DFT results

At the r²SCAN+rVV10 level, a (100)-oriented SD-Li₂PO₂N surface shows a surface energy of 0.71 J/m2.

According to PBEsol, a (130)-oriented Zr₄SiN₂ surface [Cmcm, #63] has a surface energy of 1.73 J/m2.

At the r2SCAN level, a (20-1)-oriented Er₂FeSi₂ surface [C2/m, #12] shows a surface energy of 1.13 J/m2.

At the r2SCAN level, a (102)-oriented CaAu₃Sn₂ surface [Pnma, #62] shows a surface energy of 0.64 J/m2.

At the r²SCAN+rVV10 level, a (31-2)-oriented Y₄O surface [C2/c, #15] shows a surface energy of 0.91 J/m2.

According to r²SCAN+rVV10, a (110)-oriented GaAlBi₂ surface [I-42d, #122] has a surface energy of 0.55 J/m2.

According to r2SCAN, a (10-12)-oriented Er₅Ge₃N surface [P6₃/mcm, #193] has a surface energy of 1.38 J/m2.

According to r²SCAN+rVV10, a (10-1)-oriented Cu₂CdSnSeS₃ surface [Cm, #8] (remark: may be polar) has a surface energy of 0.62 J/m2.